DFT results

When the reaction Hf(tfac)* + 3 F* → Hf vacancy + HfF3(tfac)(g) (tfac = trifluoroacetylacetonate) at a top Hf atom (originally bonded to 6 F; already out on the surface, 6.3 Å from its lattice site) on fluorinated (1̄11) surface of monoclinic HfO₂ with 18.3 F atoms per nm² (1.31 nm² supercell with the surface rebuilt) is calculated with HSE06-D3(BJ)//r2SCAN+rVV10 (remark: not checked against measurements; the surface has many rebuilt forms, and lower ones may exist; the surface is metastable, as it has a lower form), the etch product desorption energy is 3.33 eV.